First-principles data

Task: estimate the r2SCAN result for a missing silicon atom with 3 added H near the interface of amorphous SiO₂ on amorphous InGaZnO₄ (1.8 Å into the amorphous SiO2 from interface 1) (remark: one site in one model; includes a wider rearrangement of the stack; an unsure charge correction; not checked against measurements).
Answer: binding energy (positive if bound) relative to 3 separate atoms of interstitial H 4.1 Å into the amorphous SiO₂, Fermi level at mid-gap of amorphous InGaZnO₄ 4.49 eV and BE (positive if bound) vs. 3 separate interstitial H 4.1 Å into a-SiO₂, E_F set at the a-InGaZnO₄ CBM 6.41 eV